Q: What does r²SCAN ΔSCF give for a Ga atom (neighbours O at 1.85, 1.86 and 1.97 Å; H at 1.52 Å; nearest metal Ga at 2.99 Å; 1.52 Å from the defect) at interstitial H (charge -1; as H on metal; nearest metals Ga at 1.5 Å, Ga at 2.6 Å, Ga at 2.7 Å, In at 2.8 Å and Ga at 3.1 Å) in amorphous In-Ga-O with In:Ga = 1:5 (remark: not checked against measurements; a learned potential made the glass; usually not the lowest form at this charge; includes a lasting rearrangement of the glass; without the cell's charged background, about 0.2 eV higher per unit of positive charge)?
A: The Ga 2p chemical shift in binding energy, referenced to the average of all Ga sites in the defect-free film is -0.38 eV.

Q: What does LAK ΔSCF on r²SCAN geometries give for a Ga atom (neighbours O at 1.88, 1.91, 1.96 and 2.21 Å; H at 1.56 Å; nearest metal Ga at 2.79 Å; 1.56 Å from the defect) at interstitial H (charge -1; as H on metal; nearest metals Ga at 1.6 Å, In at 2.1 Å, Ga at 3.0 Å, Ga at 3.1 Å and Ga at 3.4 Å) in amorphous In-Ga-O with In:Ga = 2:1 (remark: not checked against measurements; a learned potential made the glass; usually not the lowest form at this charge; without the cell's charged background, about 0.2 eV higher per unit of positive charge)?
A: The Ga 2p chemical shift in binding energy, referenced to the average of all Ga sites in the defect-free film is -0.68 eV.